Within PBE, an Al₄Cu(0 0 1) slab (space group I4/m, No. 87) (film thickness 5.9 Å) (remark: doubtful: it includes the strain energy of another functional's geometry) is found to have a surface formation energy of 0.95 J m⁻².